First-principles data

compound	space group	case	theory	remark	²⁷Al Fermi contact coupling A_iso [MHz]	axial part b of the aluminum-27 hyperfine interaction (A∥ = A_iso + 2b) [MHz]
2H-AlN	-	palladium on the aluminum site, charge -2, spin 1/2, about Cs symmetry, nucleus: Al with 4 N at 1.82 to 1.92 Å, 3.09 Å from the atom with the most spin	PBEsol on HSE06 geometries	the isotropic part lacks core polarization	-5.36	0.39
α-Al2O3	R-3c	F on O's site next to Mg on Al's site, charge -1, spin 1/2, about C1 symmetry, nucleus: Al with 5 O at 1.83 to 2.04 Å, with the most spin	HSE06	this charge is never the stable one; the isotropic part lacks core polarization	807	28.0